Calculated properties

Q: What does DFT-PBEsol give for the Ti3CuZn2 (110) surface (P4/mmm, No. 123) (3.9 Å thick layer)?
A: The surface energy is 1.9 J/m2.

Q: What does GFN1-xTB (tight binding) give for Al4AsP3 (Pm-3m, No. 221)?
A: The shear modulus (Hill average) is 41.45 GPa, the Young's modulus (Hill average) is 107.8 GPa, the highest zone-centre vibration of the computed cell is 293.7 cm⁻¹, the energy of mixing from AlAs and AlP in the Fm-3m structure is -31.75 meV/atom, the Poisson's ratio (Hill average) is 0.300 and the longitudinal speed of sound in a polycrystal is 6.551 km/s.

Q: What does DFT-HSE06 give for a neutral missing Se atom in Fe2Te3Se (Pm, No. 6) (supercell size: 24 atoms)?
A: The mean outward shift of the defect site's first shell of neighbours is 0.111 Å and the largest shift of a host atom is 0.228 Å.

Q: What does DFT-PBEsol give for the LaCuNiGe2 (100) surface (P4/nmm, No. 129) (6.3 Å thick layer)?
A: The calculated band gap is 0.0 eV.